Formula	Space group	Functional	Result
monoclinic BaWTeO₅F₂	P2₁/c, no. 14	DFT-r2SCAN	stiffness matrix element C11 53.3 GPa; stiffness matrix element C12 29.4 GPa; stiffness matrix element C13 30.0 GPa; stiffness matrix element C22 50.3 GPa; stiffness matrix element C23 44.6 GPa; stiffness matrix element C33 123 GPa
monoclinic Dy₃SbO₃	C2/m, no. 12	DFT-r2SCAN	stiffness matrix element C44 44.5 GPa; stiffness matrix element C55 53.4 GPa; stiffness matrix element C66 50.1 GPa; stiffness matrix element C15 6.5 GPa; stiffness matrix element C25 3.9 GPa; stiffness matrix element C35 -8.7 GPa
Ca3C3S	Cm	DFT-r2SCAN	stiffness matrix element C44 21.4 GPa; stiffness matrix element C55 37.8 GPa; stiffness matrix element C66 42.7 GPa; stiffness matrix element C15 5.7 GPa; stiffness matrix element C25 2.6 GPa; stiffness matrix element C35 -4.0 GPa
tetragonal Y₅Mg₄Al	P4/mmm, no. 123	DFT-r2SCAN	stiffness matrix element C11 65.9 GPa; stiffness matrix element C12 35.6 GPa; stiffness matrix element C13 40.1 GPa; stiffness matrix element C33 64.4 GPa; stiffness matrix element C44 53.7 GPa; stiffness matrix element C66 45.6 GPa